Computed values

[r2SCAN] Ba2SrTaO6 (C2/m): formation energy = -3.0 eV/atom
[r2SCAN] V12NiSn3 (Pmmm, #47): formation energy = -0.1 eV/atom
[r²SCAN+rVV10] C11H12CuMoN2O9P2 (P-1, #2): formation energy = -0.7 eV/atom
[r²SCAN+rVV10] C10H8O4 (C2/c): formation energy = -0.3 eV/atom
[r2SCAN] SrAu4In4 (P42/nmc, #137): formation energy = -0.4 eV/atom
[r2SCAN] Li2CrS3 (C2/c, #15): formation energy = -1.1 eV/atom
[r2SCAN] Sr5Ge2Si (I4/mcm, #140): formation energy = -0.6 eV/atom
[r²SCAN+rVV10] SrHf4Te8 (C2/m, #12): formation energy = -1.1 eV/atom